An In_Cd center (site 2 of 4) in trigonal Zn2Cd4S3Te3 in #156 (1 in 12) was studied in DFT-r2SCAN (remark: doubtful: the moment doesn't fit the electron count, so bands are partly filled on this k-mesh), where its net spin magnetisation per cell equals 0.780 Bohr magnetons and its largest atomic spin magnetic moment equals 0.198 Bohr magnetons.

The (100) surface of Ag8Sn3 in C2/m (4.5 Å film) was studied in DFT-r2SCAN, where its N(E) within ~0.2 eV of EF equals 0.393 states/eV per atom.

The (10-10) face of trigonal MgCa2S3 in #164 (10.1 Å film) was studied in PBEsol+D3(BJ), where its conduction band minimum below the vacuum level equals 3.40 eV.

The (010) face of monoclinic HfTlS2F in #11 (5.5 Å film) was studied in DFT-r2SCAN, where its surface energy σ equals 0.63 J m-2.

Within DFT-r2SCAN, the (001) face of triclinic SnNi8As2 in #2 (6.0 Å film) is found to have a surface energy σ of 1.62 J m-2.

Within DFT-HSE06, rhombohedral Sr2BaSi3O9 in #160 is found to have an average electron effective mass of 0.42 m_0.

Within DFT-r2SCAN, the (010) face of monoclinic Pt2MgSi2 in #12 (13.7 Å film) is found to have a surface energy σ of 2.06 J m-2.

A neutral Ca_In center (site 1 of 2) in rhombohedral PbIn2CaBr6 in #146 (30-atom cell) was studied in DFT-PBEsol, where its net spin magnetisation per cell equals 1 Bohr magnetons and its largest atomic spin magnetic moment equals 0.212 Bohr magnetons.

Within DFT-HSE06, a neutral Ga vacancy (6-fold site) in Mg2Ga3AlO8 in C2/m (28-atom cell, from the pure elements) (remark: doubtful: it includes the strain energy of another functional's geometry) is found to have a formation energy of 10.08 eV.

Within r2SCAN+D3(BJ)-ATM, a Ti_Sc center in a sheet of ScI3 (1 in 8) is found to have a conduction band minimum below the vacuum level of 4.74 eV.

A C_P center (next to 3 Al and 1 Ga) in monoclinic Al3Ga5N6P2 in #8 (1 in 4) was studied in DFT-HSE06, where its N(E) within ~0.4 eV of EF equals 0.052 states/eV per atom.

Within DFT-HSE06, C substituting for N (site 4 of 4) in Ta7NbN8 in C2 (1 in 24) is found to have a substitution energy E_sub of 1.61 eV.

Within SG4, orthorhombic CdPb3S4 in #44 is found to have a mh* (harmonic average over directions) of 0.287 m_0.

tetragonal Al6Ta in #139 was studied in DFT-r2SCAN, where its unit cell dimension a equals 2.813 angstrom, its unit cell dimension c equals 28.58 angstrom, its ρ_calc equals 5.035 g/cc, its average nearest-neighbor distance ⟨dNN⟩ equals 2.813 angstrom and its minimum nearest-neighbour distance equals 2.813 angstrom.

Within DFT-PBEsol, tetragonal Ag2Rh4Sc2B in #139 is found to have an average volume per atom of 14.5 Å³/atom.

The (100) face of tetragonal NbTlNa2O4 in #121 (11.8 Å film) was studied in DFT-HSE06, where its calculated VBM–CBM gap equals 3.84 eV.